Within DFT-HSE06, an Si₂=O• centre in place of the Si₂=N• dangling bond near the interface of Si2N2O on Si(001) (d_int = 4.6 Å (in a-Si2N2O, from interface #1)) (remark: one site in one model; shallow levels aren't counted) is found to have a stable charge across the gap of Si of 0.00 e.
Within HISS, a Si dangling-bond site (backing atoms Si, Si, O) with incorporated fluorine in the vicinity of the interface of HfSiO4 with (001)-oriented Si (in the silicon, 0.7 Å away from interface 1 with HfSiO4, top (001) face) (remark: one site in one model; shallow levels aren't counted; a lower structure may be missing) is found to have a stable charge across the gap of Si of 0.00 e.
a Si dangling bond (backed by two O and one Si) with added Cl near the interface of SiO2 on Si(001) (model 2) (0.9 Å into the amorphous SiO2 from interface 1) was studied in HISS (remark: one site in one model; shallow levels aren't counted; a lower structure may be missing), where its stable charge across the gap of Si equals 0.00 e.
Within HISS, the near-interfacial B_Si defect with H incorporated in HfO2-on-Si(001) (in the silicon, 3.1 Å away from interface 1 with HfO2, top (001) face) (remark: one site in one model; shallow levels aren't counted; the passivant doesn't stay bonded at the defect; its depth differs with its charge) is found to have a stable charge across the gap of Si of 0.00 e.
Within DFT-r2SCAN, P_Si in the vicinity of the Si3N4/Si(001) interface (9.3 Å deep in Si, measured from interface 1) (remark: one site in one model; shallow levels aren't counted) is found to have a stable charge across the gap of Si of 1 e.
P_Si in the vicinity of the Al2O3/Si(001) interface (in the silicon, 3.2 Å away from interface 1 with Al2O3, top (001) face) was studied in HISS (remark: one site in one model; shallow levels aren't counted; includes a wider rearrangement of the stack), where its stable charge across the gap of Si equals 1 e.
Within DFT-r2SCAN, interstitial O in the Si4O5N2/Si(001) interface region (0.5 Å into the amorphous Si4O5N2 from interface 1, bonded to 2 Si at charge 0) (remark: one site in one model; shallow levels aren't counted; the defect moves or rebonds away from this site) is found to have a stable charge across the gap of Si of 0.00 e.